First-principles data

Crystal & Symmetry & Case & Functional & Remark & Result \\
\hline
Ca3HfZr2N6 & No. 12 & - & PBEsol & doubtful & static permittivity 72.5 \\
Fe2CoGe & F-43m & - & BEEF-vdW & - & elastic Debye temperature 442.1 K \\
ScRhPtPd & No. 47 & - & r²SCAN+SOC & - & volume 15.4 Å³ per atom \\
RbCdYF6 & No. 149 & - & r²SCAN+D3(BJ)-ATM+SOC & - & energy of formation -3.42 eV per atom \\
InSnBi & F-43m & - & PBEsol & - & lowest optical phonon at the zone centre (negative if imaginary) 69.54 cm⁻¹ \\
Mg4PdAu3Al2 & C2 & - & PBEsol & - & bulk modulus 89 GPa \\
Pd5AgS & No. 123 & - & PET-OMat-S (machine-learned potential) & - & bulk modulus 138 GPa \\
Co3PtSi4 & No. 146 & - & LDA & - & density of states within about 0.2 eV of the Fermi level 0.428 states/eV per atom \\
Pd6CuAu2Zn3 & Cmmm & at 5 GPa & r2SCAN & - & longest distance from Pd to its first shell of neighbours 3.123 Å; change in volume -2.802 % \\
Au2Pd2In & No. 12 & - & r2SCAN & - & resistivity at 300 K 4.9 μΩ cm \\
BaAl2H2 & P-3m1 & - & HSEsol & - & lowest optical phonon at the zone centre (negative if imaginary) 141.3 cm⁻¹ \\
RbScF2BrCl & I4/mmm & - & LDA & - & volume 22.6 Å³ per atom \\